Simulation summary

Crystal & Symmetry & Method & Isochoric specific heat at 298 K [J/(g K)] \\
\hline
arsenic dioxide & P-1 & r²SCAN+rVV10 & 0.497 \\
CrO12Ti6 & P-1 & r²SCAN+U & 0.656 \\
Cr2O8RbSc & C2/m & r²SCAN & 0.605 \\
Be2MgN2 & P-3m1 & r²SCAN & 1.01 \\
SeSr4Te3 & P2/c & r²SCAN+rVV10 & 0.240 \\
ABW-type AlO4RbSi & - & r²SCAN & 0.578 \\
ZnCr2O6 & C2/m & r²SCAN+U & 0.613 \\
CaCu3O4 & Cmmm & r²SCAN & 0.554 \\
BaCaMn2O5 & P4/mmm & r²SCAN+U & 0.495 \\
CoF6Pt & R-3 & r²SCAN+U & 0.441 \\
HgC4N3H5Cl2 & P21/m & r²SCAN+rVV10 & 0.491 \\
yttrium metaphosphate & Cc & r²SCAN & 0.626 \\